NaAlSi2C3 in P6_3/mmc was studied in r²SCAN+rVV10, where its density ρ equals 2.97 g/cm³, its energy relative to the most stable decomposition products equals 157 meV per atom and its E_coh equals 5.46 eV atom⁻¹.
As measured, LiGaAs2O7 (monoclinic) has a density of 4.543 g/cm³ (X-ray density from lattice parameters). LiGaAs2O7 in C2 was studied in HSE06, where its theoretical smallest valence-to-conduction band separation at the same k-point equals 5.17 eV, its density ρ equals 4.50 g/cm³ and its energy relative to the most stable decomposition products equals 12 meV per atom.
Within r²SCAN, LiPd2Be in Fm-3m is found to have a heat of formation of -0.54 eV atom⁻¹.
Within r²SCAN+U, MnFeO3 in P-1 is found to have a heat of formation of -1.84 eV atom⁻¹.
Experimentally, BaGa2GeSe6 (trigonal, R3) has a band gap of 2.22 eV. BaGa2GeSe6 in P1 was studied in HSE06, where its theoretical smallest valence-to-conduction band separation at the same k-point equals 2.86 eV.
Within r²SCAN+U, YCrF6 in R-3 is found to have a density ρ of 4.96 g/cm³.
RbBa2YS4 in R-3m was studied in r²SCAN, where its theoretical smallest valence-to-conduction band separation at the same k-point equals 1.72 eV.
AuScCl4 in C2/c was studied in r²SCAN+rVV10, where its orientation-averaged dn/dp equals 71.78 10⁻³ per GPa, its maximum stress-optic coefficient equals 50.5 per TPa, its maximum acousto-optic figure of merit M2 for longitudinal waves equals 181.26 10⁻¹⁵ s³/kg and its highest value of the Brillouin figure n⁷p²/(ρv) equals 1211.9 10⁻⁹ m² s/kg.
CdSn4Te5 in P3m1 was studied in r²SCAN+rVV10, where its heat of formation equals -0.32 eV atom⁻¹.
SrCa(TeO3)2 in P2_1/c was studied in r²SCAN, averaged at 300 K, where its mean hole effective mass mh* equals 1.69 mₑ.
pyrite-type silicon diphosphide was studied in time-dependent LDA, where its energy loss at the strongest EEL peak by time-dependent density functional theory equals 20.1 eV.
zeta-vanadia was studied in r²SCAN+rVV10, where its orientation-averaged dn/dp equals 16.28 10⁻³ per GPa, its maximum stress-optic coefficient equals 14.89 per TPa, its maximum acousto-optic figure of merit M2 for longitudinal waves equals 31.6 10⁻¹⁵ s³/kg and its highest value of the Brillouin figure n⁷p²/(ρv) equals 1070 10⁻⁹ m² s/kg.